Calculated properties

At the PET-MAD-S 1.6 (machine-learned potential) level, intermetallic Zr₆Ta₃Ir₂Rh [Cmmm] shows a volume of 19.0 Å³/atom.
At the MACE-MPA-0 (machine-learned potential) level, YMn₂Ga₂C (yttrium manganese gallium carbide) [P4/mmm] (under uniaxial strain of -1% in the [100] direction) shows a volume of 14.3 Å³/atom.
According to DFT-PBEsol, intermetallic W₂Mo₂Ru₃Pt [Cmm2] has a volume of 14.6 Å³/atom.
According to AM05, VHfTaC₃ (vanadium hafnium tantalum carbide) [Imm2] has a volume of 10.7 Å³/atom.
According to r²SCAN+SOC, ZnPd₂Si₂ (zinc palladium silicide) [C2/m] has a volume of 16.0 Å³/atom.
According to Stillinger-Weber (force field), Cd5HgSe4Te2 [P3m1] has a volume of 29.8 Å³/atom.
According to DFT-HSE06, LaAgCdSb₂ (lanthanum silver cadmium antimonide) [P3m1] (external pressure of 1 GPa) has a volume of 28.2 Å³/atom.
At the MACE-MPA-0 (machine-learned potential) level, Sc2MnCo2Sn [P-3m1] shows a volume of 15.6 Å³/atom.
At the DFT-PBEsol level, GaSnO₃ (gallium tin oxide) [P3̄1m] shows a volume of 14.7 Å³/atom.
According to DFT-PBEsol, Bi1 O1 P1 Sr4 [I4mm] has a volume of 28.5 Å³/atom.
At the DFT-r2SCAN level, Ca₂Rh₃Sb (calcium rhodium antimonide) [R3̄m] shows a volume of 19.0 Å³/atom.
According to DFT-HSE06, Cd1 S1 Se2 Zn2 [Imm2] has a volume of 23.8 Å³/atom.
According to PBEsol+D3(BJ), C1 Ge7 [Amm2] has a volume of 19.5 Å³/atom.
At the PET-OMat-S (machine-learned potential) level, Pd4Au [C2/m] shows a volume of 15.8 Å³/atom.
At the DFT-r2SCAN level, Ca₂HfZrSb₄ (calcium hafnium zirconium antimonide) [P2/m] shows a volume of 28.1 Å³/atom.
At the DFT-r2SCAN level, HfNi5 [F-43m] shows a volume of 12.1 Å³/atom.
According to DFT-r2SCAN, NaLi2Nb3O6 [Cm] has a volume of 10.2 Å³/atom.
According to DFT-r2SCAN, Mg3CdSe4 [Cmmm] has a volume of 21.1 Å³/atom.
At the DFT-HSE06 level, TiVW2 [Cmmm] shows a volume of 15.2 Å³/atom.
At the optPBE-vdW level, intermetallic Nb₃Pd [Pm3̄n] shows a volume of 17.6 Å³/atom.
At the SG4 level, intermetallic Pt₂CuZn₅ [I4/mmm] shows a volume of 13.6 Å³/atom.
According to DFT-HSE06, SrMgAgZn [R3m] has a volume of 26.8 Å³/atom.
According to OFR2, intermetallic TaMo₆ [R3̄m] has a volume of 15.7 Å³/atom.
According to r²SCAN+SOC, As1 Ca4 P2 Rb1 [P4/mmm] has a volume of 34.3 Å³/atom.